First-principles data

When trigonal CoBaTeO6 in P312 is calculated with r2SCAN (remark: the magnetic order is undecided), the max. atomic moment is 0.79 μB, the saturation magnetisation μ_0M_s is 0.09 T and the ferromagnetic stabilization energy relative to the lowest competing magnetic order is 0.0 meV per magnetic atom.

We ran r2SCAN on hexagonal CoK6Se4 in P6_3mc and found that its max. atomic moment is 2.44 μB, its saturation magnetisation μ_0M_s is 0.00 T and its ferromagnetic stabilization energy relative to the lowest competing magnetic order is -2 meV per magnetic atom.

When BiNiSe in P213 is calculated with r2SCAN (remark: the magnetic order is undecided), the max. atomic moment is 0.14 μB, the saturation magnetisation μ_0M_s is 0.03 T, the magnitude of the spin polarization at the Fermi level is 32 % and the ferromagnetic stabilization energy relative to the lowest competing magnetic order is 0.0 meV per magnetic atom.

When Pd7Au in Fm-3m is calculated with r2SCAN, the max. atomic moment is 0.37 μB, the saturation magnetisation μ_0M_s is 0.21 T, the magnitude of the spin polarization at the Fermi level is 49 % and the ferromagnetic stabilization energy relative to the lowest competing magnetic order is 6 meV per magnetic atom.

We ran r2SCAN+U on NaBi2FeO6 in R3 and found that its max. atomic moment is 3.91 μB, its saturation magnetisation μ_0M_s is 0.00 T and its ferromagnetic stabilization energy relative to the lowest competing magnetic order is -51 meV per magnetic atom.

We ran r2SCAN+rVV10 on trigonal Ce3SbTe2 in P-3m1 (remark: the magnetic order is undecided) and found that its max. atomic moment is 1.15 μB, its saturation magnetisation μ_0M_s is 0.06 T, its magnitude of the spin polarization at the Fermi level is 7 % and its ferromagnetic stabilization energy relative to the lowest competing magnetic order is -2 meV per magnetic atom.

We ran r2SCAN+rVV10 on 3R-LiTiS2 in R-3m (remark: the magnetic order is undecided) and found that its max. atomic moment is 0.72 μB, its saturation magnetisation μ_0M_s is 0.17 T, its magnitude of the spin polarization at the Fermi level is 59 % and its ferromagnetic stabilization energy relative to the lowest competing magnetic order is 0.0 meV per magnetic atom.

We ran r2SCAN on cubic Ga7Co3 in Im-3m and found that its max. atomic moment is 1.12 μB, its saturation magnetisation μ_0M_s is 0.00 T, its magnitude of the spin polarization at the Fermi level is 0.00 % and its ferromagnetic stabilization energy relative to the lowest competing magnetic order is -17 meV per magnetic atom.

We ran r2SCAN on Ti6Ga2C in P4/mmm and found that its max. atomic moment is 0.71 μB, its saturation magnetisation μ_0M_s is 0.00 T, its magnitude of the spin polarization at the Fermi level is 0.00 % and its ferromagnetic stabilization energy relative to the lowest competing magnetic order is -25 meV per magnetic atom.

When tetragonal InMnCuSe3 in P-4 is calculated with r2SCAN+rVV10, the max. atomic moment is 4.21 μB, the saturation magnetisation μ_0M_s is 0.00 T and the ferromagnetic stabilization energy relative to the lowest competing magnetic order is -82 meV per magnetic atom.

When orthorhombic VRaS3 in Cmc2_1 is calculated with r2SCAN (remark: the magnetic order is undecided), the max. atomic moment is 0.91 μB, the saturation magnetisation μ_0M_s is 0.10 T and the ferromagnetic stabilization energy relative to the lowest competing magnetic order is 0.0 meV per magnetic atom.

We ran r2SCAN on orthorhombic W2VTi in Immm and found that its max. atomic moment is 0.71 μB, its saturation magnetisation μ_0M_s is 0.00 T, its magnitude of the spin polarization at the Fermi level is 0.00 % and its ferromagnetic stabilization energy relative to the lowest competing magnetic order is -9 meV per magnetic atom.

When cubic Sn7Fe3 in Im-3m is calculated with r2SCAN, the max. atomic moment is 2.57 μB, the saturation magnetisation μ_0M_s is 0.00 T, the magnitude of the spin polarization at the Fermi level is 0.00 % and the ferromagnetic stabilization energy relative to the lowest competing magnetic order is -30 meV per magnetic atom.

When orthorhombic VCrO4 in Cmcm is calculated with r2SCAN+U, the max. atomic moment is 2.38 μB, the saturation magnetisation μ_0M_s is 0.00 T and the ferromagnetic stabilization energy relative to the lowest competing magnetic order is -8 meV per magnetic atom. When it is measured, the ordered moment is 2.1 μB (VCrO4 type, for Cr, neutron diffraction).

We ran r2SCAN on orthorhombic IrRu2CaB2 in Cmmm and found that its max. atomic moment is 0.29 μB, its saturation magnetisation μ_0M_s is 0.00 T, its magnitude of the spin polarization at the Fermi level is 0.00 % and its ferromagnetic stabilization energy relative to the lowest competing magnetic order is -8 meV per magnetic atom.

When trigonal Ti6C5 in P-3m1 is calculated with r2SCAN (remark: the magnetic order is undecided), the max. atomic moment is 0.23 μB, the saturation magnetisation μ_0M_s is 0.00 T, the magnitude of the spin polarization at the Fermi level is 0.00 % and the ferromagnetic stabilization energy relative to the lowest competing magnetic order is -2 meV per magnetic atom.

When monoclinic CuSc2Si2 in C2/m is calculated with r2SCAN (remark: the magnetic order is undecided), the max. atomic moment is 0.14 μB, the saturation magnetisation μ_0M_s is 0.06 T and the magnitude of the spin polarization at the Fermi level is 36 %.

We ran r2SCAN on Mn4C in Pm-3m and found that its max. atomic moment is 4.33 μB, its saturation magnetisation μ_0M_s is 1.00 T, its magnitude of the spin polarization at the Fermi level is 22 % and its ferromagnetic stabilization energy relative to the lowest competing magnetic order is -228 meV per magnetic atom.

When tetragonal RhMnGe4 in I4/mcm is calculated with r2SCAN, the max. atomic moment is 3.72 μB, the saturation magnetisation μ_0M_s is 0.00 T, the magnitude of the spin polarization at the Fermi level is 0.00 % and the ferromagnetic stabilization energy relative to the lowest competing magnetic order is -147 meV per magnetic atom.

We ran r2SCAN on olivine Mn2GeS4 and found that its max. atomic moment is 4.34 μB, its saturation magnetisation μ_0M_s is 0.00 T and its ferromagnetic stabilization energy relative to the lowest competing magnetic order is -65 meV per magnetic atom. In the lab, Mn2GeS4 (Pnma) shows an ordered moment of 4.7 μB (orthorhombic, for Mn, 4.2 K).

We ran r2SCAN on hexagonal Fe3MnMg2 in P6_3/mmc (remark: the magnetic order is undecided) and found that its max. atomic moment is 3.31 μB, its saturation magnetisation μ_0M_s is 0.41 T, its magnitude of the spin polarization at the Fermi level is 36 % and its ferromagnetic stabilization energy relative to the lowest competing magnetic order is -69 meV per magnetic atom.

When triclinic FeCaNa3O4 in P-1 is calculated with r2SCAN+U, the max. atomic moment is 3.70 μB, the saturation magnetisation μ_0M_s is 0.00 T and the ferromagnetic stabilization energy relative to the lowest competing magnetic order is -4 meV per magnetic atom.

When triclinic CuY2Ge4O12 in P-1 is calculated with HSE06 (remark: the magnetic order is undecided), the max. atomic moment is 0.78 μB, the saturation magnetisation μ_0M_s is 0.05 T and the ferromagnetic stabilization energy relative to the lowest competing magnetic order is 0.0 meV per magnetic atom.

When monoclinic IrFeBr6 in C2 is calculated with r2SCAN+U+rVV10, the max. atomic moment is 3.98 μB, the saturation magnetisation μ_0M_s is 0.00 T and the ferromagnetic stabilization energy relative to the lowest competing magnetic order is -6 meV per magnetic atom.